{"formula": "pyrochlore Lu2Sn2O7", "xc": "DD-RSH-CAM", "theoretical E_gap [eV]": 5.77}
{"formula": "HfSn2Se6", "sg": "C2/m", "xc": "r2SCAN meta-GGA", "remark": "doubtful: it includes the strain energy of another functional's geometry", "formation energy [eV atom⁻¹]": -0.77}
{"formula": "lead calcium tin telluride Pb2CaSnTe4", "sg": "P2/m, monoclinic", "xc": "GGA-PBEsol", "average volume per atom [Å³/atom]": 32.5}
{"formula": "ZnSiN2", "sg": "R3m, rhombohedral", "xc": "DFT-LDA", "remark": "without LO-TO splitting", "top zone-centre optical mode [cm⁻¹]": 1024}